First-principles data

monoclinic ZnAs₂ in P2₁/c, Co_Zn (site 1 of 2), 1 in every 8 substituted / PBE0 (remark: doubtful: the moment doesn't fit the electron count, so bands are partly filled on this k-mesh) / theoretical gap between filled and empty levels 0.000 eV / net spin moment of the cell 2 μB / largest spin moment on one atom 2.057 μB
rhombohedral ScCr₂AlO₆ in R3, neutral Liᵢ, 40-site supercell / PBE0 / theoretical gap between filled and empty levels 1.750 eV / net spin moment of the cell 23 μB / largest spin moment on one atom 2.602 μB